First-principles data

fluorite-type PtGa2 [Fm-3m] | LDA | density of states within about 0.2 eV of the Fermi energy 0.373 states/eV per atom | mean magnitude of the group velocity on the Fermi surface 10.71 10⁵ m/s
rock-salt titanium(IV) carbide [Fm-3m, no. 225], at a pressure of 12 GPa | PET-OMAD-S (machine-learned potential) | B_0 255 GPa [observed: TiC (NaCl structure, Fm-3m) at ambient pressure: bulk modulus = 242 GPa (from elastic constants)]